K$_2$ScSbTe$_3$S [Pm], -2.4% [001] uniaxial strain
functional: MACE-MPA-0 (machine-learned potential)
mean atomic volume: 32.0 A^3/atom